DFT results

TaFeCoSi (F-43m) was studied in PET-OMat-S (machine-learned potential) (remark: without LO-TO splitting), where its highest Γ-point phonon frequency equals 276 cm⁻¹.